{"compound": "cubic Mo", "space_group": "Im-3m, no. 229", "system": "atomic P_ads on the (110) face, P bound to 4 terrace Mo midway between steps, P–P spacing 8.1 Å parallel to the steps, which run along [1-11] between 11.5 Å terraces on non-reconstructed vicinal (5 4 -1)", "method": "PBEsol", "height relative to the unrelaxed terrace [angstrom]": 1.62, "shortest P-Mo interatomic distance [angstrom]": 2.36}